Simulation summary

compound, symmetry, experiment, method, result
In2AsP, P-4m2, -, derived from DFT (r2SCAN), band gap of the r2SCAN starting point for G0W0 0.53 eV
LiNi₂Rh, Cmmm, -, r²SCAN, bulk elastic modulus 161 GPa
triclinic magnesium pyroborate, -, -, "diffusion Monte Carlo on cohesion (with LDA's fixed nodes, against r2SCAN)", ΔE_coh (DMC − DFT) -0.03 eV/atom
CaLaFeTaO6, Pc, -, r2SCAN+U, G-modulus 60 GPa; E-modulus 160 GPa
BaSb2O6, P-31m, -, r²SCAN, formation energy per atom -2.08 eV/atom
NaCaCl₃, R3̄, -, r²SCAN, formation energy per atom -2.48 eV/atom
KBiO₂ (111̄) surface, C2/c, -, r²SCAN, surface energy 0.30 J m-2
cubic perovskite strontium chromite, Pm3̄m, "bulk modulus 178 GPa (perovskite, 298 K, high-pressure x-ray diffraction)", r²SCAN, bulk elastic modulus 194 GPa
Li2HgSnTe4, I-42m, -, r²SCAN, G-modulus 11 GPa; E-modulus 29 GPa
(BrOF₂)(PF₆), Pna2₁, -, HSE, calculated E_g 5.73 eV
SrCr10O15, Cmce, -, r2SCAN+U, bulk elastic modulus 174 GPa
zircon-type holmium chromate, -, -, r2SCAN+U, D_calc 6.00 g/cc; energy above the lowest-energy combination of other phases -6 meV/atom
MgCoGa, Imma, -, r²SCAN, bulk elastic modulus 104 GPa
LiSrN, P42/mmc, -, the RPA on formation and cohesion (on r2SCAN's orbitals), E_coh (RPA) 3.17 eV/atom; RPA formation energy -0.59 eV/atom
Ba₃Y₂O₅F₂, I4/mmm, -, r²SCAN, G-modulus 38 GPa; E-modulus 100 GPa
CoC₂PO₄NH₆, P1̄, -, r2SCAN+rVV10, D_calc 2.53 g/cc; energy above the lowest-energy combination of other phases 85 meV/atom; cohesive energy per atom 4.56 eV/atom